Calculated properties

1. monoclinic WO3 [P2_1/c, #14]: r2SCAN (remark: doubtful: the cell's symmetry or starting geometry may have kept it from a lower structure) calculated band gap 2.09 eV; vs measured: band gap 2.7 eV (indirect)